Task: estimate the r2SCAN with spin–orbit coupling result for CoGeS (space group P21/c) (remark: The undoped crystal's own electrons and holes change the coefficient by 10 μV/K or more up to 10¹⁸ per cm³ at 300 K, up to 10²⁰ at 600 K and up to 10²⁰ at 900 K, and the second set's often at heavier doping and lower temperature too. Those values hang on the gap, and on giving electrons and holes the same relaxation time. r2SCAN usually makes a gap too narrow. HSE06 gives these bands a gap of 0.39 eV).
Answer: undoped conductivity over relaxation time (best conducting, 300 K) 0.11 ×10¹⁸ per Ω m s, undoped conductivity over relaxation time (best conducting, 600 K) 2.5 ×10¹⁸ per Ω m s, undoped conductivity over relaxation time (best conducting, 900 K) 8.5 ×10¹⁸ per Ω m s, undoped conductivity over relaxation time (second, 300 K) 0.088 ×10¹⁸ per Ω m s, undoped conductivity over relaxation time (second, 600 K) 1.7 ×10¹⁸ per Ω m s and undoped conductivity over relaxation time (second, 900 K) 5.4 ×10¹⁸ per Ω m s

Q: What does r2SCAN with spin–orbit coupling give for PtSnSe$_{4}$ (space group C2/m, no. 12) (remark: The undoped crystal's own electrons and holes change the coefficient by 10 μV/K or more up to 10¹⁹ per cm³ at 900 K, and the second set's often at heavier doping and lower temperature too. Those values hang on the gap, and on giving electrons and holes the same relaxation time. r2SCAN usually makes a gap too narrow. HSE06 gives these bands a gap of 0.99 eV)?
A: The undoped conductivity over relaxation time (best conducting, 600 K) is 0.011 ×10¹⁸ per Ω m s, the undoped conductivity over relaxation time (best conducting, 900 K) is 0.19 ×10¹⁸ per Ω m s, the undoped conductivity over relaxation time (second, 600 K) is 0.0067 ×10¹⁸ per Ω m s, the undoped conductivity over relaxation time (second, 900 K) is 0.15 ×10¹⁸ per Ω m s, the undoped conductivity over relaxation time (third, 600 K) is 0.0040 ×10¹⁸ per Ω m s and the undoped conductivity over relaxation time (third, 900 K) is 0.082 ×10¹⁸ per Ω m s.

Q: What does r2SCAN with spin–orbit coupling give for Bi$_{2}$MgTe$_{4}$ (space group R-3m, no. 166) (remark: The undoped crystal's own electrons and holes change the coefficient by 10 μV/K or more up to 10¹⁸ per cm³ at 300 K, up to 10¹⁹ at 600 K and up to 10²⁰ at 900 K, and the second set's often at heavier doping and lower temperature too. Those values, of which some even have their sign reversed, hang on the gap, and on giving electrons and holes the same relaxation time. r2SCAN usually makes a gap too narrow. HSE06 gives these bands a gap of 0.16 eV)?
A: The undoped conductivity over relaxation time (a, 300 K) is 0.14 ×10¹⁸ per Ω m s, the undoped conductivity over relaxation time (a, 600 K) is 0.89 ×10¹⁸ per Ω m s, the undoped conductivity over relaxation time (a, 900 K) is 2.1 ×10¹⁸ per Ω m s, the undoped conductivity over relaxation time (c, 300 K) is 0.021 ×10¹⁸ per Ω m s, the undoped conductivity over relaxation time (c, 600 K) is 0.12 ×10¹⁸ per Ω m s and the undoped conductivity over relaxation time (c, 900 K) is 0.28 ×10¹⁸ per Ω m s.

Q: What does HSE06 with spin–orbit coupling give for In3AsTe3 (space group Cm)?
A: The undoped conductivity over relaxation time (best conducting, 300 K) is 0.00097 ×10¹⁸ per Ω m s, the undoped conductivity over relaxation time (best conducting, 600 K) is 0.11 ×10¹⁸ per Ω m s, the undoped conductivity over relaxation time (best conducting, 900 K) is 0.64 ×10¹⁸ per Ω m s, the undoped conductivity over relaxation time (second, 300 K) is 0.00058 ×10¹⁸ per Ω m s, the undoped conductivity over relaxation time (second, 600 K) is 0.071 ×10¹⁸ per Ω m s and the undoped conductivity over relaxation time (second, 900 K) is 0.45 ×10¹⁸ per Ω m s.

Q: What does r2SCAN with spin–orbit coupling give for Sc4GeTe4 (space group C2/m) (remark: The undoped crystal's own electrons and holes change the coefficient by 10 μV/K or more up to 10²⁰ per cm³ at 300 K, up to 10²⁰ at 600 K and up to 10²⁰ at 900 K, and the second set's often at heavier doping and lower temperature too. Those values, of which some even have their sign reversed, hang on the overlap, and on giving electrons and holes the same relaxation time. r2SCAN can close a real gap. HSE06 gives these bands no gap)?
A: The undoped conductivity over relaxation time (best conducting, 300 K) is 43 ×10¹⁸ per Ω m s, the undoped conductivity over relaxation time (best conducting, 600 K) is 45 ×10¹⁸ per Ω m s, the undoped conductivity over relaxation time (best conducting, 900 K) is 49 ×10¹⁸ per Ω m s, the undoped conductivity over relaxation time (second, 300 K) is 42 ×10¹⁸ per Ω m s, the undoped conductivity over relaxation time (second, 600 K) is 44 ×10¹⁸ per Ω m s and the undoped conductivity over relaxation time (second, 900 K) is 46 ×10¹⁸ per Ω m s.

Q: What does r2SCAN with spin–orbit coupling give for palladinite (palladium(II) oxide) (remark: The undoped crystal's own electrons and holes change the coefficient by 10 μV/K or more up to 10²¹ per cm³ at 300 K, up to 10²¹ at 600 K and up to 10²¹ at 900 K, and the second set's often at heavier doping and lower temperature too. Those values hang on the overlap, and on giving electrons and holes the same relaxation time. r2SCAN can close a real gap)?
A: The undoped conductivity over relaxation time (a, 300 K) is 39 ×10¹⁸ per Ω m s, the undoped conductivity over relaxation time (a, 600 K) is 48 ×10¹⁸ per Ω m s, the undoped conductivity over relaxation time (a, 900 K) is 57 ×10¹⁸ per Ω m s, the undoped conductivity over relaxation time (c, 300 K) is 25 ×10¹⁸ per Ω m s, the undoped conductivity over relaxation time (c, 600 K) is 34 ×10¹⁸ per Ω m s and the undoped conductivity over relaxation time (c, 900 K) is 43 ×10¹⁸ per Ω m s.

Q: What does r2SCAN with spin–orbit coupling give for germanium diselenide (GeSe$_{2}$) (space group Ibam, no. 72) (remark: The undoped crystal's own electrons and holes change the coefficient by 10 μV/K or more up to 10¹⁸ per cm³ at 900 K, and the second set's often at heavier doping and lower temperature too. Those values hang on the gap, and on giving electrons and holes the same relaxation time. r2SCAN usually makes a gap too narrow. HSE06 gives these bands a gap of 1.71 eV)?
A: The undoped conductivity over relaxation time (600 K) is 8.2e-05 ×10¹⁸ per Ω m s and the undoped conductivity over relaxation time (900 K) is 0.0067 ×10¹⁸ per Ω m s.

Task: estimate the HSE06 with spin–orbit coupling result for SrCuP (space group P6$_{3}$/mmc, no. 194).
Answer: undoped conductivity over relaxation time (300 K) 0.0033 ×10¹⁸ per Ω m s, undoped conductivity over relaxation time (600 K) 0.28 ×10¹⁸ per Ω m s and undoped conductivity over relaxation time (900 K) 1.5 ×10¹⁸ per Ω m s